First-principles data

PBEsol gives cadmium zinc tin oxide (CdZnSn4O10) (Amm2, orthorhombic) a calculated smallest direct gap of 0.852 eV.
PBEsol gives Ga2GeSiO7 (Cm) (on the lattice of In2GeSiO7) a calculated smallest direct gap of 1.738 eV.
HSE06@PBE predicts that Pb4SSe2Te (Pm, monoclinic) has a calculated smallest direct gap of 0.371 eV.
LDA gives HfZrTi2O8 (I-4m2) (on the lattice of HfZrSi2O8) a calculated smallest direct gap of 3.833 eV.